Computed values

[optB86b-vdW on r2SCAN geometries] OsAl (No. 221), molybdenum diffusion by exchange with a vacancy, at an Al lattice site with a paired Al vacancy, rich limits bounded by the pure elements or by spontaneously forming vacancies, no competing compounds included (remark: the same calculation in r2SCAN missed its lab check; diffusion in real samples may be far faster): activation energy of diffusion with equilibrium vacancies (Os-rich) = 6.90 eV, activation energy of diffusion with equilibrium vacancies (Al-rich) = 7.63 eV
[r2SCAN-D4//ωB97X-D3(BJ)] gas-phase dissociation PMe2(NEtMe) → PMe2 + NEtMe (remark: not checked against measurements): bond dissociation energy at 0 K = 2.59 eV
[r2SCAN+rVV10] bare amorphous Al2O3, etch step *OH + *OH → *O + H2O(g) (H2O forming from OH and a neighbouring OH; once the site has reacted with 2 HCl), at a site with one O that starts bonded to H at 0.97, Al at 1.85, Al at 1.88 and Al at 2.40 Å, whose 0.97 Å bond breaks, 1.11 nm² cell (remark: one patch of a glass that a learned potential made): O-H distance at the transition state (a bond that the reaction forms) = 0.98 Å, O-H distance at the transition state (a bond that the reaction breaks) = 2.20 Å, O-Al distance at the transition state (a bond that the reaction breaks, shorter of two) = 1.93 Å, O-Al distance at the transition state (a bond that the reaction breaks, longer of two) = 2.75 Å
[DD-PBE0 on HSE06 geometries] zinc-blende InP (F-43m), Se on P's site next to a vacancy of P, charge +1, spin 1/2, about C1 symmetry, nucleus: P with 4 In at 2.55 to 2.56 Å, 2.56 Å from the atom with the most spin (remark: this charge is never the stable one): net spin on the atom (in its Voronoi cell) = 0.053 electrons
[DD-r2SCAN] zinc-blende CdTe (F-43m), F on Te's site next to a vacancy of Cd, in its lowest form at each charge (remark: not checked against measurements): relaxation volume (charge +1, Fermi level at the valence band top) = -5.5 Å³, relaxation volume (charge +1, Fermi level at the conduction band bottom) = 7.8 Å³, slope of the formation energy with tensile biaxial strain in the (001) plane (charge +1, Fermi level at the valence band top, minimum over orientations) = -29 meV/%, slope of the formation energy with tensile biaxial strain in the (001) plane (charge +1, Fermi level at the valence band top, maximum over orientations) = 87 meV/%, slope of the formation energy with tensile strain under uniaxial stress along [110] (charge +1, Fermi level at the valence band top, minimum over orientations) = -19 meV/%, slope of the formation energy with tensile strain under uniaxial stress along [110] (charge +1, Fermi level at the valence band top, maximum over orientations) = 83 meV/%
[harmonic transition-state theory on optB88-vdW//rev-vdW-DF2] reaction CoCp(CO)2* + O* → Co(cyclo[CCHCHCHCH])(CO)2* + OH* on Co(0001) (remark: the same calculation in rev-vdW-DF2 missed its lab check on barriers; a ligand is bound by another atom than usual; an adsorbate's ring lies on the surface, and has nearly left its metal): log10 of the backward rate constant in s⁻¹ (300 °C, per site at unit coverages) = 4.2
[B3LYP-D4/C-PCM] aqueous reaction Si(NH₂)F₂-N(SiH₃)₂ + HF + H₃PO₄ (Si–N cleavage, silicon nitride cluster model), 1 M pre-complexed etchant, +3 explicit H2O, associative route (remark: this method missed its lab check; another of the molecules may react from a side branch more easily; rough, as its top isn't a saddle; ωB97M-V's Si-N barriers are far below those from measured etch rates): Gibbs energy rise at 25 °C (between the two points that set ωB97M-V's barrier) = 18.2 kJ/mol
[transition-state theory on ωB97M(2)//PBE0-D3(BJ)] gas-phase reaction Mg(OtBu)2 + NH3 → Mg(NH2)(OtBu) + tBuOH (remark: not checked against measurements; the saddle lies below the separated products; the reactants first form a complex; the barrier from the reactants' complex may be much higher): log10 of the rate per molecule in s⁻¹ under 100 Pa of the co-reactant (200 °C) = 2.9, log10 of the rate per molecule in s⁻¹ under 100 Pa of the co-reactant (300 °C) = 4.1, log10 of the rate per molecule in s⁻¹ under 100 Pa of the co-reactant (400 °C) = 4.9